r²SCAN run on potassium silver indium chloride (KAgInCl6) [C2], (100) face, 13.8 Å film finished: E_vac − E_VBM = 6.75 eV
TASK run on SrMg2H6 [P-31m], (10-11) surface, 10.0 Å film finished: E_vac − E_VBM = 5.64 eV
r2SCAN+D4+SOC run on Al2BP2As [I-4m2], (100) surface, 9.1 Å film finished: E_vac − E_VBM = 5.11 eV
HSE run on As2Mn2O7 [C2/m], (110) face, 5.2 Å film (remark: not the ground state) finished: E_vac − E_VBM = 7.52 eV
HSE run on thorium rhodium antimonide (ThRhSb) [F-43m], (110) face, 9.4 Å film finished: E_vac − E_VBM = 3.79 eV
r²SCAN run on potassium tin hydride (KSnH) [P2_1/m], (010) face, 13.7 Å film finished: E_vac − E_VBM = 2.88 eV
HSE run on indium manganese fluoride (InMnF3) [Ama2], (100) face, 4.1 Å film (remark: not the ground state) finished: E_vac − E_VBM = 6.41 eV
HISS+SOC run on AlIn2PSb2 [I-4m2], (100) face, 8.8 Å film finished: E_vac − E_VBM = 5.25 eV
r²SCAN run on CdGa2GeO6 [C2/c], (001) face, 5.2 Å film finished: E_vac − E_VBM = 7.06 eV
HSE run on barium zinc selenide (BaZnSe2) [Pnma], (001) face, 15.2 Å film finished: E_vac − E_VBM = 5.58 eV
vdW-DF2 run on CF2Sc2 [R-3m], nanosheet, 3 layers finished: E_vac − E_VBM = 5.31 eV
HSE run on Ba2MnO6Po [Fm-3m], (110) face, 11.6 Å film (remark: not the ground state) finished: E_vac − E_VBM = 5.36 eV
HISS run on BiSeBr, S substituting for Se in a sheet, 1 in 12 (remark: doubtful) finished: E_vac − E_VBM = 7.03 eV
DFT-LDA run on magnesium lead sulfide (MgPb2S3) [Immm], (001) face, 12.2 Å film finished: E_vac − E_VBM = 4.86 eV
HSE run on ordered PbS0.2Se0.8 [I4/m], (001) face, 12.1 Å film finished: E_vac − E_VBM = 4.79 eV
HISS run on NpO5Se, nanosheet finished: E_vac − E_VBM = 8.85 eV
DFT-LDA run on ordered Mg0.5Cd0.5S0.5Se0.5 [P3m1], (11-20) face, 8.3 Å film finished: E_vac − E_VBM = 6.46 eV
HSE run on zinc vanadium oxide (ZnVO3) [Pnma], (001) face, 5.0 Å film finished: E_vac − E_VBM = 6.41 eV
GGA-PBEsol run on elpasolite CrF6NaRb2, (110) face, 5.9 Å film finished: E_vac − E_VBM = 4.21 eV
GGA-PBEsol run on Br2LuS2Sc, I-on-Br substitution (I_Br) (next to 2 Lu) in a sheet, 1 in 12 (remark: doubtful) finished: E_vac − E_VBM = 6.65 eV
r²SCAN run on AsIn3P2 [C2], (100) face, 6.3 Å film finished: E_vac − E_VBM = 5.33 eV
r²SCAN run on hexagonal H3LaO3 [P6_3/m], (0001) face, 3.8 Å film finished: E_vac − E_VBM = 6.18 eV
GGA-PBEsol run on BeCd2SeTe2 [I-4m2], (100) surface, 6.4 Å film finished: E_vac − E_VBM = 5.12 eV
GGA-PBEsol run on ordered PbS0.2Se0.4Te0.4 [Immm], (010) face, 9.3 Å film finished: E_vac − E_VBM = 4.46 eV
GGA-PBEsol run on SiTe4Tl2Zn [I-42m], (100) face, 4.2 Å film finished: E_vac − E_VBM = 5.17 eV
HSE run on Br6Cs2Ge [Fm-3m], (110) face, 15.1 Å film finished: E_vac − E_VBM = 7.15 eV
r²SCAN run on Ca4BiTe2I [I4/mmm], (100) surface, 15.8 Å film finished: E_vac − E_VBM = 4.12 eV
MS-PBEl run on SnGe4Se2Te3 [R3m], (11-20) surface, 4.1 Å film finished: E_vac − E_VBM = 4.69 eV
r2SCAN+rVV10+SOC run on AgGaO2 [Pna21], (010) surface, 7.1 Å film finished: E_vac − E_VBM = 6.01 eV
GGA-PBEsol run on ordered Hg0.4Zn0.6Se0.4Te0.6 [R3m], (11-20) face, 6.5 Å film finished: E_vac − E_VBM = 5.27 eV
DFT-LDA run on AlAs2B2P [Imm2], (100) face, 7.0 Å film finished: E_vac − E_VBM = 5.55 eV
r²SCAN run on BrFOSn2 [Cmme], (110) face, 7.7 Å film finished: E_vac − E_VBM = 5.32 eV